{"formula": "polar orthorhombic (Pca21) HfO2 with Er on 12.5% of the cation sites and compensating vacancies on 3.12% of the O sites", "case": "stress-free, one quasi-random Hf28Er4O62 cell, lowest unconstrained path found for polarization reversal in 32 formula units", "xc": "r²SCAN", "remark": "not checked against measurements; its saddle is one of uniform reversal", "ferroelectric switching energy barrier [meV per formula unit]": 36.2}
{"formula": "Si-doped polar orthorhombic (Pca2_1) ZrO2 with Si on 6.25% of cation sites, the dopants filling adjacent cation planes normal to the polar phase's c axis in turn", "case": "unstressed, Zr30Si2O64 simulation cell, uniform polarization switching through a tetragonal intermediate structure", "xc": "HSE06 on r2SCAN+rVV10 geometries", "remark": "not checked against measurements; the path passes a structure below both polar states", "ferroelectric switching energy barrier [meV per formula unit]": 3.0}
{"formula": "polar orthorhombic (Pca21) Hf0.5Zr0.5O2 with Lu on 6.25% of the cation sites and Ta on 6.25% of the cation sites", "case": "stress-free cell, one SQS of composition Hf14Zr14Lu2Ta2O64, uniform +P to -P reversal, polar ↔ spacer layers", "xc": "r2SCAN+rVV10", "remark": "not checked against measurements; another path to the same state is lower", "ferroelectric switching energy barrier [meV per formula unit]": 88.8}
{"formula": "polar orthorhombic (Pca21) ZrO2 with Gd on 6.25% of the cation sites and compensating vacancies on 1.56% of the O sites", "case": "(001) film at +3% biaxial strain, one quasi-random Zr30Gd2O63 cell, uniform polarization reversal with the polar and spacer layers swapping roles", "xc": "r2SCAN+rVV10", "remark": "not checked against measurements; the path passes a structure below both polar states", "ferroelectric switching energy barrier [meV per formula unit]": 5.9}
{"formula": "polar orthorhombic (Pca21) ZrO2 with Mg on 3.12% of the cation sites and compensating vacancies on 1.56% of the O sites", "case": "film orientation (111), biaxial strain +1%, one Zr31MgO63 SQS, switching path: uniform, polar ↔ spacer layer swap", "xc": "HSE06 on r2SCAN+rVV10 geometries", "remark": "not checked against measurements", "ferroelectric switching energy barrier [meV per formula unit]": 36.3}
{"formula": "wurtzite AlN alloyed with Gd at 16.7% of the cation sites", "case": "ε = -3% (biaxial), (0001) film, Al40Gd8N48 SQS supercell, collective wurtzite-to-wurtzite inversion via the layered-hexagonal geometry", "xc": "r²SCAN", "remark": "not checked against measurements", "ferroelectric switching energy barrier [meV per formula unit]": 564.4, "energy offset of the reversed-polarization state from the starting state, without dopant migration [meV per formula unit]": 9.4}
{"formula": "wurtzite-phase ZnO", "case": "(0001) film, +3% biaxial strain, homogeneous polarization switching via the h-BN-like structure", "xc": "HSE06 on r2SCAN+rVV10 geometries", "remark": "not checked against measurements", "ferroelectric switching energy barrier [meV per formula unit]": 149.5}
{"formula": "In-substituted wurtzite AlN (25% of all cation sites) with neighboring c-plane cation layers filled one by one", "case": "mechanically free, Al36In12N48 cell, lowest of the unconstrained pathways found for reversing the polarization of 48 formula units", "xc": "GGA-PBEsol", "remark": "not checked against measurements", "ferroelectric switching energy barrier [meV per formula unit]": 91.8}